Mn2Ga3 [P4/m], (110) surface, 8.5 Å film by HISS => work function 4.1 eV
NaAlSi [P4/nmm], (100) surface, 6.2 Å film by r2SCAN meta-GGA => work function 3.9 eV